crystal & space group & functional & result \\
\hline
Fe$_{4}$CoAl & P4/mmm, No. 123 & r²SCAN & crystal density 7.21 g cm⁻³ \\
SrCoAl6 & P4/mmm & r²SCAN & DOS(E$_{F}$) 0.40 per eV per atom \\